Calculated properties

| Formula | Symmetry | Case | measured | Theory | Remark | Result |
|---|---|---|---|---|---|---|
| ordered Zn0.5Hg0.5S0.5Se0.5 | No. 9 | - | - | WC | doubtful: it includes the strain energy of another functional's geometry | energy of mixing from Hg2SSe and Zn2SSe in the I-42d structure 6.612 meV/atom |
| Al2AsN | No. 8 | - | - | HSE06 | doubtful | hole mass (harmonic mean over directions) 0.582 m_e |
| scheelite-type calcium molybdate | No. 88 | Ca-site Ir (Ir_Ca), 1 of 8 replaced | - | HSE06 | - | substitution energy 10.11 eV |
| MgTiIrRh | F-43m | neutral Mg-on-Ir antisite, 32-atom cell | - | r2SCAN | - | density of states within about 0.4 eV of the Fermi level 0.280 states/eV per atom |
| RhNi2Te6 | P-31m | (10-10) surface, 17.5 Å film | - | r2SCAN | - | work function 5.07 eV |
| Y5NiSe4 | No. 87 | - | - | MACE-MPA-0 (machine-learned potential) | - | volume 24.2 Å³ per atom |
| marshite (copper iodide) | - | (110) facet, slab thickness = 8.4 Å | CuI (F-43m): electron affinity 3 eV | PBEsol | - | electron affinity 2.92 eV |
| Zn7Se2Te5 | No. 8 | Te-site Br (Br_Te) (site 5 of 5), 1 of 15 replaced | - | r²SCAN+D4 | - | substitution energy 1.06 eV |
| HfTaGe(001) surface | No. 129 | slab thickness = 22.2 Å | - | r²SCAN+SOC | - | density of states within about 0.2 eV of the Fermi level 0.634 states/eV per atom |
| Ni2AlSi2Ge | No. 4 | - | - | LDA | doubtful: it includes the strain energy of another functional's geometry | formation energy -0.46 eV per atom |
| Sc2HfRu3 | P4/mmm | neutral H interstitial, 24-atom cell | - | r²SCAN+SOC | - | density of states within about 0.4 eV of the Fermi level 0.557 states/eV per atom |
| PdPtSe4 | No. 14 | - | - | rMS-RPBEl | doubtful: the cell and its end members may not have kept one structure | energy of mixing from PdSe2 and PtSe2 in the Pbca structure 6.397 meV/atom |
| Sr2In3 | C2/m | Hg substituting for In (site 1 of 3), 1 in 18 | - | HSE06 | doubtful: it includes the strain energy of another functional's geometry | substitution energy 0.14 eV |
| Sc4Pt3Ga(11-20) surface | No. 166 | slab thickness = 6.9 Å | - | PBEsol | - | surface energy 1.32 J/m² |
| ordered TiW0.5Mo0.5Te4 | No. 25 | neutral Li interstitial (Li_i), 24-atom host supercell, chemical potentials taken from the elemental phases | - | PET-MAD-S 1.6 (machine-learned potential) | doubtful: it includes the strain energy of another functional's geometry | formation energy -1.25 eV |
| Hf2TaRu(110) surface | No. 123 | slab thickness = 11.3 Å | - | PBEsol | - | work function 4.28 eV |
| AgIn3Sn2S8 | No. 160 | S-site Br (Br_S) (next to 1 Ag, 2 In and 1 Sn), 1 of 16 replaced | - | PBEsol | - | substitution energy -0.53 eV |
| CuHg2GaS4 | No. 121 | - | - | LAK | doubtful: it includes the strain energy of another functional's geometry | formation energy -0.41 eV per atom |
| Rb2LiCrI6(10-10) surface | No. 164 | slab thickness = 6.8 Å | - | TASK | - | magnetic moment 0.30 μB per atom |
| Hf2Ni4ZnAl(10-10) surface | No. 164 | slab thickness = 7.0 Å | - | r2SCAN | - | surface energy 2.59 J/m² |
| TaFeGe | P-62m | (10-10) surface, 21.4 Å film | - | PBEsol | - | mean distance to the nearest neighbour 2.457 Å; distance between the film's outermost nuclei 20.28 Å; shortest distance between two atoms 2.305 Å |
| Pt3Te2(10-10) surface | No. 155 | slab thickness = 7.8 Å | - | r²SCAN+SOC | - | work function 4.71 eV |
| Ca3PtGa3Sn2 | P31m | - | - | HSEsol | - | density of states within about 0.4 eV of the Fermi level 0.300 states/eV per atom |
| Ta3V7Ge6 | No. 189 | - | - | r²SCAN+SOC | - | density of states within about 0.4 eV of the Fermi level 0.619 states/eV per atom |
| In2VO5 | Cmcm | (001) surface, 5.1 Å film | - | HSE06 | - | largest spin moment on one atom 0.769 μB |
| Ga2AlP2As | Pmm2 | neutral O interstitial, 24-atom cell, from the pure elements | - | rev-vdW-DF2 | doubtful: it includes the strain energy of another functional's geometry | formation energy -1.47 eV |
| Mg2TeO5 | No. 15 | neutral antisite Mg on the Te sublattice (Mg_Te), supercell size: 48 atoms | - | TM | - | net spin moment of the cell 4 μB; largest spin moment on one atom 0.687 μB |
| ordered CsMg0.5Cd0.5Sb0.5As0.5 | No. 24 | - | - | PET-OMat-S (machine-learned potential) | - | formation energy -0.51 eV per atom |
| Ag3TeSe3Br | No. 160 | Se-site Sb (Sb_Se), 1 of 12 replaced | - | AM05 | - | net spin moment of the cell 1 μB; largest spin moment on one atom 0.213 μB |
| copper germanate (CuGeO3) | No. 14 | (010) facet, slab thickness = 10.1 Å | - | HSE06 | doubtful: two programs disagree under PBEsol | largest spin moment on one atom 0.761 μB |
| ZnO2 | Pa-3 | Mg substituting for Zn, 1 in 16 | - | HSE06 | - | substitution energy -2.86 eV |
| In5Bi | No. 155 | - | - | PBEsol | - | lowest optical phonon at the zone centre (negative if imaginary) 17.43 cm⁻¹ |